Calculated properties

CuGaAsCl (space group R3m)
functional: r2SCAN+D3(BJ)
remark: doubtful
mean density of states in a window of roughly ±0.2 eV centred on EF: 0.414 states/eV per atom

Ta₃Al₅ (space group Pmmm), (010)-plane biaxial strain: -1.2%
functional: BLYP
mean density of states in a window of roughly ±0.2 eV centred on EF: 0.520 states/eV per atom

Ta₃Mn₃Sb₂ (space group Pmm2)
functional: rev-vdW-DF2
mean density of states in a window of roughly ±0.2 eV centred on EF: 0.672 states/eV per atom
spin polarisation of the electronic states near the Fermi level: 27.14 %
maximum spin magnetic moment on a single atom: 2.321 Bohr magnetons

Bi₂Te (space group P4/nmm)
functional: rev-vdW-DF2
mean density of states in a window of roughly ±0.2 eV centred on EF: 0.627 states/eV per atom

SrNbO₂Se (space group P4/mmm), lattice fixed to that of SrNbO₂S
functional: DFT (PBE)
mean density of states in a window of roughly ±0.2 eV centred on EF: 0.260 states/eV per atom

W2GeSi3 (space group Amm2), +2% uniaxial strain along [100]
functional: DFT (PBE)
remark: doubtful: the k-mesh, or the interpolation on it, may be too coarse
mean density of states in a window of roughly ±0.2 eV centred on EF: 0.125 states/eV per atom

Ag₅PBr₂ (space group R3̄m)
functional: DFT (PBEsol)
mean density of states in a window of roughly ±0.2 eV centred on EF: 0.179 states/eV per atom

NiAgIn₄ (space group I422), (001)-plane biaxial strain: +1%
functional: DFT (r2SCAN)
mean density of states in a window of roughly ±0.2 eV centred on EF: 0.444 states/eV per atom
strain energy: 1.826 meV/atom
mean in-plane stress (negative in compression): 1.389 GPa